Calculated properties

According to r2SCAN on HSE06 geometries, a molybdenum-for-zirconium substitution in monoclinic ZrO2 (charge -1, spin 3/2, about C1 symmetry, nucleus: O with 3 Zr at 2.09 to 2.16 Å, 2.73 Å from the atom with the most spin) (remark: in a test radical the isotropic part was over 25% off the all-electron value) has an isotropic ¹⁷O hyperfine coupling a of -11.8 MHz and an axial ¹⁷O hyperfine coupling b (A∥ = a + 2b) of -1.70 MHz.
At the r2SCAN on HSE06 geometries level, a complex of a silicon-for-hafnium substitution and a tungsten-for-hafnium substitution in monoclinic HfO2 (charge +1, spin 1/2, about C1 symmetry, nucleus: O with 1 W at 1.91 Å and 2 Hf at 2.23 to 2.28 Å, 1.91 Å from the atom with the most spin) (remark: in a test radical the isotropic part was over 25% off the all-electron value) shows an isotropic ¹⁷O hyperfine coupling a of -0.94 MHz and an axial ¹⁷O hyperfine coupling b (A∥ = a + 2b) of -5.18 MHz.